Calculated properties

[LDA] Mn2Hf2CSi2 in I4/mmm, spins alternating (001) planes: net spin moment = 0.00 μB per atom
[PBEsol+D3(BJ)] BeMg₄Se₅ in #82: mean atomic volume = 23.3 Å³ per atom
[r²SCAN] CdLaAu₂Zn₂ in #164: mean atomic volume = 20.7 Å³ per atom
[HSE06] Cs₄NaLiB₂P₄ in #8: computed band gap = 2.42 eV
[HSE06] Ba₆SbP₅ in #157: computed band gap = 1.20 eV
[GGA-PBEsol] Sr3CoC3P2N in Pm: CBM effective mass = 1.80 m0
[GGA-PBEsol] SiGe₃N₄O₂ in #1 (remark: doubtful): orientationally averaged effective hole mass (harmonic average) = 2.551 m0
[r²SCAN] CdBe4S3Te2 in Imm2: CBM effective mass = 0.62 m0
[r²SCAN] Sr₂HfTiO₆ in #87, applied [001]–[110] shear of +4.5% (remark: doubtful): orientationally averaged effective hole mass (harmonic average) = 1.762 m0
[GGA-PBEsol] Ti2TaMoGeSi in Pm, +3.6% shear strain between [001] and [010]: density of states N(E) averaged over approximately EF ± 0.4 eV = 0.683 states/eV per atom, ΔE vs. the undeformed cell = 8.690 meV atom⁻¹, shear stress τ = 4.987 GPa
[TM] TaNb₂Si₂ in #127, +1.6% biaxial strain parallel to (110), zero out-of-plane strain: computed band gap = 0.00 eV
[MGGAC] Na₂Ta₂Se₃S in #156: CBM effective mass = 0.51 m0
[MS2] ZrRuFeSi in #216 (remark: doubtful: it includes the strain energy of another functional's geometry): enthalpy of formation = -0.57 eV/atom
[HSE06] Cs2MnF6 in P-3m1, -1% biaxial strain in the (0001) plane: computed band gap = 5.40 eV
[MACE-MPA-0 (machine-learned potential)] Ti₂NbVO₈ in #10: wavenumber of the lowest-lying optical phonon at the Brillouin zone centre (negative if imaginary) = -85.83 1/cm
[LDA] In₂Te₃ (indium sesquitelluride) in #156 (remark: doubtful: it includes the strain energy of another functional's geometry): ΔE relative to F4̄3m = 169.5 meV atom⁻¹